First-principles data

r2SCAN+rVV10 run on AgMg2InTe4 (I-42m), (102) surface finished: E_surf = 0.44 J/m²
hybrid DFT (HSE06) run on scheelite-type silver pertechnetate (I41/a, No. 88) finished: calculated energy band gap = 2.75 eV